First-principles data

crystal	space group	system	theory	result
FeSiP3O11	No. 167	-	r2SCAN+U	K/μ 1.34; longitudinal wave velocity 5.96 km s⁻¹; v_t 3.64 km s⁻¹; mean sound velocity v_m 4.02 km s⁻¹; characteristic Debye temperature Θ 519 K; minimum lattice thermal conductivity 1.4 W/(m·K)
RuMn5Ti6	No. 71	99Ru nuclear gamma resonance (NGR) spectrum	DFT-r2SCAN	Ru isomer shift relative to Ru metal 0.14 mm/s; nuclear quadrupole coupling constant of ruthenium 0.07 mm/s; electric field gradient V_zz at Ru 0.94 ×10²¹ V/m²; ruthenium electric field gradient (EFG) asymmetry parameter 0.98
KHfCl14	P1	-	r2SCAN+rVV10	Bader partial charge averaged over K sites 0.88 e; Bader partial charge averaged over Hf sites 2.45 e; Bader partial charge averaged over Cl sites -0.24 e
Mn4MoV3	No. 47	-	DFT-r2SCAN	reflectivity at 450 nm 50 %; reflectivity at 550 nm 48 %; reflectivity at 633 nm 48 %; reflectivity at 650 nm 48 %
VTiO4	No. 14	-	r2SCAN+U	ΔH_f -2.9 eV per atom
WTa4Ti	No. 12	-	DFT-r2SCAN	compression modulus 198 GPa
AlNbTiC	No. 187	-	DFT-r2SCAN	average atomic basin volume of titanium from Bader analysis 10.0 Å3; average atomic basin volume of niobium from Bader analysis 14.5 Å3; average atomic basin volume of aluminum from Bader analysis 20.2 Å3; average atomic basin volume of carbon from Bader analysis 11.9 Å3
Ba(NO3)Cl	Pnma	-	DFT-HSE06	calculated smallest direct band-gap energy E_g,dir 4.90 eV; calculated band gap with SOC 4.89 eV
InPdNiY	No. 216	-	DFT-r2SCAN	mean atomic volume 18 Å3/atom
AlPt6Sc	No. 123	-	DFT-r2SCAN	bulk resistivity times mean free path along the axis where the product is largest 12.0 ×10⁻¹⁶ Ω m²
CmSeI	No. 59	-	r2SCAN+rVV10 shifted to the HSE06 gap	n_a(589 nm) 2.54; refractive index n_b at 589 nm 2.57; n_c(589 nm) 2.38
In2AgIr2La5	No. 127	-	DFT-r2SCAN	energy width ΔE of the hyperbolic window 0.00 eV; mean interband ε″ (800–2500 nm) 43
KCuPO4·H2O	No. 14	-	DFT-HSE06	calculated VBM–CBM gap 4.0 eV
Y3P2Se	No. 139	-	DFT-r2SCAN	reflectivity at 450 nm 30 %; reflectivity at 550 nm 27 %; reflectivity at 633 nm 24 %; reflectivity at 650 nm 23 %
Cu4IrSc5	No. 123	-	DFT-r2SCAN	mean atomic volume 17 Å3/atom
CoCu6GeS8	No. 216	-	DFT-r2SCAN	magnetic polarization J 0.074 T; spin polarization at E_F 11 %